Calculated properties

Crystal; Symmetry; System; Theory; Remark; Result
Sc3BiO; Pm-3m; -; WC; -; D(E) averaged from about 0.2 eV below to about 0.2 eV above E_F 1.162 states/eV per atom
K₂PbCd₂Te₄; C2/m; +1% uniaxial strain along [100]; HSE06; -; computed VBM–CBM gap 1.75 eV
Pb₂Cd₂SnS₅; I4mm; -0.5% biaxial strain in the (110) plane; GAM; -; average volume per atom 26.2 Å^3/atom
Cu₄Ag₃Sn₃; P3m1; -3% biaxial strain in the (0001) plane; SevenNet-l3i5 (machine-learned potential); -; "E_strain 10.64 meV atom⁻¹; mean in-plane stress σ_∥ (positive = tensile) -2.944 GPa"
SrIn2SnO6; R-3; -; r2SCAN+rVV10; -; computed VBM–CBM gap 2.83 eV
Ni2Mn; P-3m1; -; LDA; not the ground state; average volume per atom 10.3 Å^3/atom
ordered MgHf₀.₅Zr₀.₅RhGa; P4̄m2; P-4m2 order with 33% unlike pairs; PET-MAD-S 1.6 (machine-learned potential); -; average volume per atom 17.5 Å^3/atom
VCr; Imma; -; HSE06; -; computed VBM–CBM gap 0.00 eV
Mg₃TaAu₄; P4/mmm; -; MACE-MPA-0 (machine-learned potential); without LO-TO splitting; highest phonon wavenumber at q = 0 (without LO–TO splitting) 252 cm-1
KHg₄Bi₃; P4/mmm; -4.5% biaxial strain in the (001) plane; r²SCAN; -; "E_strain 16.13 meV atom⁻¹; mean in-plane stress σ_∥ (positive = tensile) -1.262 GPa"
Li₅PO; P4/mmm; -; HSE06; -; computed VBM–CBM gap 1.26 eV
Mg2SnSiAs4; I-4; -; BLYP+D3(BJ); -; electron band mass 0.10 m₀